According to r2SCAN+rVV10, a free-standing (111) film of 5 cation layers cut from cubic P-43m HfO2 (at -3% biaxial strain, bare, held to its symmetry) (remark: not checked against measurements; keeps its phase only while its symmetry is held) has an effective coordination number in cation layer 1 (counted from the polarization's positive face) of 6.7, an effective coordination number in cation layer 2 (counted from the polarization's positive face) of 7.3, an effective coordination number in cation layer 3 (counted from the polarization's positive face) of 7.2, an effective coordination number in cation layer 4 (counted from the polarization's positive face) of 7.4 and an effective coordination number in cation layer 5 (counted from the polarization's positive face) of 6.7.